Calculated properties

InGeO₃ (C2/c, no. 15)
functional: r²SCAN + SOC
valence-band spin splitting: 0.00 meV
α (VB spin splitting): 0.00 eV Å
spin-splitting energy ΔE (CB): 0.00 meV
conduction-band spin-splitting coefficient α: 0.00 eV Å

Rb3ScBi2 (Ibam)
functional: r²SCAN + SOC
valence-band spin splitting: 0.00 meV
α (VB spin splitting): 0.00 eV Å
spin-splitting energy ΔE (CB): 0.00 meV
conduction-band spin-splitting coefficient α: 0.00 eV Å

InKRb₂Sb₂ (Ibam, no. 72)
functional: r²SCAN + SOC
valence-band spin splitting: 0.00 meV
α (VB spin splitting): 0.00 eV Å
spin-splitting energy ΔE (CB): 0.00 meV
conduction-band spin-splitting coefficient α: 0.00 eV Å

TaCa₂K₃O₆ (C2/m, no. 12)
functional: r²SCAN + SOC
valence-band spin splitting: 0.00 meV
α (VB spin splitting): 0.00 eV Å
spin-splitting energy ΔE (CB): 0.00 meV
conduction-band spin-splitting coefficient α: 0.00 eV Å

Ca₂P₂O₇ (C2/m, no. 12)
functional: r²SCAN + SOC
valence-band spin splitting: 0.00 meV
α (VB spin splitting): 0.00 eV Å
spin-splitting energy ΔE (CB): 0.00 meV
conduction-band spin-splitting coefficient α: 0.00 eV Å

NaNO (P2₁/c, no. 14)
functional: r²SCAN + SOC
valence-band spin splitting: 0.00 meV
α (VB spin splitting): 0.00 eV Å
spin-splitting energy ΔE (CB): 0.00 meV
conduction-band spin-splitting coefficient α: 0.00 eV Å

Ti₃Mg₂O₈ (C2/m, no. 12)
functional: r²SCAN + SOC
valence-band spin splitting: 0.00 meV
α (VB spin splitting): 0.00 eV Å
spin-splitting energy ΔE (CB): 0.00 meV
conduction-band spin-splitting coefficient α: 0.00 eV Å

CsAgSrCl4 (P21/m)
functional: r²SCAN + SOC
valence-band spin splitting: 0.00 meV
α (VB spin splitting): 0.00 eV Å
spin-splitting energy ΔE (CB): 0.00 meV
conduction-band spin-splitting coefficient α: 0.00 eV Å

Pb₂TlKBr₆ (R3, no. 146)
functional: r²SCAN + SOC
valence-band spin splitting: 31 meV
α (VB spin splitting): 0.49 eV Å
spin-splitting energy ΔE (CB): 180 meV
conduction-band spin-splitting coefficient α: 1.4 eV Å

C₁₀H₁₀F₂S₂ (P1̄, no. 2)
functional: r²SCAN + SOC
valence-band spin splitting: 0.00 meV
α (VB spin splitting): 0.00 eV Å
spin-splitting energy ΔE (CB): 0.00 meV
conduction-band spin-splitting coefficient α: 0.00 eV Å

Na2Mg3H8 (C2/m)
functional: r²SCAN + SOC
valence-band spin splitting: 0.00 meV
α (VB spin splitting): 0.00 eV Å
spin-splitting energy ΔE (CB): 0.00 meV
conduction-band spin-splitting coefficient α: 0.00 eV Å

C₁₆H₁₆Cl₂N₄ (P1̄, no. 2)
functional: r²SCAN + SOC
valence-band spin splitting: 0.00 meV
α (VB spin splitting): 0.00 eV Å
spin-splitting energy ΔE (CB): 0.00 meV
conduction-band spin-splitting coefficient α: 0.00 eV Å